First-principles data

Within r2SCAN on PBEsol geometries, niobium atoms randomly occupying rhodium lattice sites in Rh (space group Fm-3m, #225) (5.8 per 100 lattice sites) is found to have an approximate relative contribution of rhodium to the PDOS at E_F of 98 % and an approximate relative contribution of niobium to the PDOS at E_F of 2 %.

Within r2SCAN on PBEsol geometries, germanium atoms randomly occupying aluminum lattice sites in Al₃Sc (space group Pm-3m, #221) (2.9 per 100 lattice sites, or 4% of the Al sites) is found to have an approximate relative contribution of scandium to the PDOS at E_F of 68 %, an approximate relative contribution of aluminum to the PDOS at E_F of 29 % and an approximate relative contribution of germanium to the PDOS at E_F of 3 %.

Niobium atoms randomly occupying aluminum lattice sites in Al₂Cu (space group I4/mcm, #140) (6.2 per 100 lattice sites, or 9% of the Al sites) was studied in r2SCAN on PBEsol geometries, where its approximate relative contribution of copper to the PDOS at E_F equals 39 %, its approximate relative contribution of aluminum to the PDOS at E_F equals 26 % and its approximate relative contribution of niobium to the PDOS at E_F equals 35 %.